Simulation summary

Crystal, Symmetry, Functional, PBEsol Reuss bulk modulus KR at room temperature [GPa]
MgRh3SiB, P-62m, "PBEsol, Reuss's bound at 300 K", 201.7
La(CN2)F, Cmcm, "PBEsol, Reuss's bound at 300 K", 86
holmium palladium germanide (HoPd5Ge), P4/mmm, "PBEsol, Reuss's bound at 300 K", 152.1
vanadium phosphide (V3P), Pm-3n, "PBEsol, Reuss's bound at 300 K", 223.1
Ni3Si6As2P7, Imm2, "PBEsol, Reuss's bound at 300 K", 105.5
calcium palladium germanide (Ca5Pd6Ge6), Im-3m, "PBEsol, Reuss's bound at 300 K", 76.5
L21 ErAg2In, -, "PBEsol, Reuss's bound at 300 K", 87.3
Na-In-Bi compound NaInBi2, P4/mmm, "PBEsol, Reuss's bound at 300 K", 36
Ti2NbAl, Fm-3m, "PBEsol, Reuss's bound at 300 K", 135
La-Th compound LaTh3, Pm-3m, "PBEsol, Reuss's bound at 300 K", 47.9
Ca3Au4Zn2Ga5, Immm, "PBEsol, Reuss's bound at 300 K", 73.5
Na2Sm3Hg2Tl2, I4/mmm, "PBEsol, Reuss's bound at 300 K", 19
terbium nickel phosphide (TbNi2P2), I4/mmm, "PBEsol, Reuss's bound at 300 K", 155.4
lanthanum ruthenium silicide (LaRu2Si2), I4/mmm, "PBEsol, Reuss's bound at 300 K", 127
Yb2Pd2In, P4/mbm, "PBEsol, Reuss's bound at 300 K", 74
Ba2DyTaO6, I4/m, "PBEsol, Reuss's bound at 300 K", 141
Na-Tm-Tl compound Na3TmTl4, Im-3m, "PBEsol, Reuss's bound at 300 K", 30.9
Nb-Os compound NbOs3, P63/mmc, "PBEsol, Reuss's bound at 300 K", 340
holmium magnesium carbide (Ho3MgC), Pm-3m, "PBEsol, Reuss's bound at 300 K", 70
Pa-Ta-Mo compound PaTaMo2, Fm-3m, "PBEsol, Reuss's bound at 300 K", 191
HoIrGe2, Immm, "PBEsol, Reuss's bound at 300 K", 132.1
Cd-Tl-Bi compound CdTl3Bi, I4mm, "PBEsol, Reuss's bound at 300 K", 32.5
PrB2C2, I4/mcm, "PBEsol, Reuss's bound at 300 K", 153
zirconium copper germanide (Zr3Cu4Ge2), P-62m, "PBEsol, Reuss's bound at 300 K", 143
zirconium niobium carbide (ZrNbC2), R-3m, "PBEsol, Reuss's bound at 300 K", 270
magnesium sulfide (MgS2), Pa-3, "PBEsol, Reuss's bound at 300 K", 62.4
HoRu2Si2, I4/mmm, "PBEsol, Reuss's bound at 300 K", 162
Ti-Rh-Ir compound TiRh5Ir4, R-3m, "PBEsol, Reuss's bound at 300 K", 304
lanthanum thorium phosphide (La3Th5P8), R-3m, "PBEsol, Reuss's bound at 300 K", 100.7
LaRuGeSi, Cmcm, "PBEsol, Reuss's bound at 300 K", 108
Ti-Rh compound TiRh9, P4/m, "PBEsol, Reuss's bound at 300 K", 267.1
YAl2Si2, P-3m1, "PBEsol, Reuss's bound at 300 K", 79.8